Task: estimate the PBEsol result for Hf₄W₂Al₅Sn (C2, monoclinic) (middle pair).
Answer: mean density of states in a window of roughly ±0.4 eV centred on EF 0.609 states/eV per atom and energy change ΔE on forming the pair from isolated defects -0.057 eV

Task: estimate the rev-vdW-DF2 result for RuRh₂Ga₃ (P3̄m1, trigonal).
Answer: mean density of states in a window of roughly ±0.4 eV centred on EF 0.254 states/eV per atom

Task: estimate the HSE06 result for a neutral Cu vacancy in IrCuB (Fdd2) (24-atom cell).
Answer: mean density of states in a window of roughly ±0.4 eV centred on EF 0.171 states/eV per atom

Q: What does SCAN give for Hf4TiMoSi4 (P4/m)?
A: The mean density of states in a window of roughly ±0.4 eV centred on EF is 0.497 states/eV per atom.